SnGeO4 (I41md), (100) surface, 9.8 Å film by r²SCAN (remark: doubtful: the cell isn't fully relaxed) → calculated smallest direct gap 1.392 eV
ZrGeSeTe₃ (Cmc2₁) by r2SCAN+D3(BJ) → calculated smallest direct gap 0.757 eV
Sn3ZnO4 (Amm2), sheet, 1 layer by rVV10 → calculated smallest direct gap 2.520 eV
HfRb₂F₆ (P3̄m1), (112̄0)-oriented surface, t_film = 12.2 Å by HSE → calculated smallest direct gap 8.097 eV
Cd2Hg3Te5 (Imm2), (100) surface, 9.2 Å film by PBEsol+D3 → calculated smallest direct gap 1.113 eV
ZrS₂Br₂ (C2/m), 2D slab, 1-layer slab by HSE06+D3 → calculated smallest direct gap 2.593 eV
Cu2O (P43212), (101) surface, 7.0 Å film by vdW-DF2 (remark: doubtful: the cells may differ in a second way, such as a distortion that only some of them made, so their differences needn't come from the stated change) → calculated smallest direct gap 1.069 eV [measured: bulk Cu2O (cuprite, Pn-3m): band gap = 2.06 eV]
InNbO4 (C2/m), (110) surface, 11.1 Å film by GGA-PBEsol → calculated smallest direct gap 3.321 eV
ordered Sb₂S₀.₅Te₂.₅ (C2/m) by N12-SX → calculated smallest direct gap 0.308 eV
RbICl (P1̄), (100)-oriented surface, t_film = 4.6 Å by r2SCAN+D3(BJ)-ATM → calculated smallest direct gap 2.234 eV
Pb5SSe4 (I4/m), (001) surface, 12.1 Å film by HSE → calculated smallest direct gap 1.696 eV
Rb2Cd2OSe2 (C2/m), (010) surface, 10.6 Å film by r²SCAN → calculated smallest direct gap 1.963 eV